The initial uptake of tetrakis(ethylmethylamido)hafnium with no inhibitor on bare Pt(111) versus amorphous SiO2 with 4.1 OH per nm² (precursor at 10 Pa) was studied in transition-state theory on rev-vdW-DF2//r2SCAN+rVV10 (no better than guessing on published processes) (remark: this method missed its lab check on sticking probabilities; first steps on ideal surfaces, not a film's selectivity; one patch of a glass that a learned potential made; the slab has a lower form; this approach missed its lab check on selectivity; uptake on Pt(111) may be too high; uptake on SiO2 may be too high), where its log10 of the uptake rate on Pt(111) over that on SiO2 (150 °C) equals 0.0, its log10 of the uptake rate on Pt(111) over that on SiO2 (250 °C) equals 0.0 and its log10 of the uptake rate on Pt(111) over that on SiO2 (350 °C) equals 0.0.